Task: estimate the vdW-DF2 result for HfCl4 adsorbate on the clean (111) surface of iridium (molecular adsorption, coverage 0.98 nm⁻²).
Answer: min. d(Hf–Ir), adsorbate Hf to surface Ir 2.62 Å